First-principles data

r2SCAN+rVV10 gives orthorhombic CdSiN2 in Pna21 a shear modulus of 96 GPa and a Young's modulus of 248 GPa. r2SCAN+rVV10 gives CuI3 in P2/c a shear modulus of 11 GPa and a Young's modulus of 27 GPa. r2SCAN+rVV10 gives tetragonal AgIn3As2Se2 in P-4m2 a shear modulus of 19 GPa and a Young's modulus of 50 GPa. r2SCAN+rVV10 predicts that Sr2AlSbO6 in Fm-3m has a shear modulus of 122 GPa and a Young's modulus of 299 GPa. DFT (r2SCAN) gives hexagonal intermetallic VCoOs in P63/mmc a shear modulus of 141 GPa and a Young's modulus of 361 GPa. DFT (r2SCAN) predicts that HgMoO4 in C2/c has a shear modulus of 34 GPa and a Young's modulus of 88 GPa. DFT (r2SCAN) predicts that Ba3Fe2WO9 in P63mc has a shear modulus of 58 GPa and a Young's modulus of 152 GPa. r2SCAN+rVV10 gives tetragonal AgZn2BO4 in I-42m a shear modulus of 47 GPa and a Young's modulus of 130 GPa. DFT (r2SCAN) predicts that monoclinic LiMnO2 in C2/m has a shear modulus of 69 GPa and a Young's modulus of 172 GPa. r2SCAN+rVV10 gives La2GdO3 in P-3m1 a shear modulus of 74 GPa and a Young's modulus of 188 GPa. DFT (r2SCAN) predicts that tetragonal intermetallic Co2Pt3 in I4/mmm has a shear modulus of 99 GPa and a Young's modulus of 260 GPa. DFT (r2SCAN) gives hexagonal intermetallic ScGa2 in P6/mmm a shear modulus of 59 GPa and a Young's modulus of 146 GPa.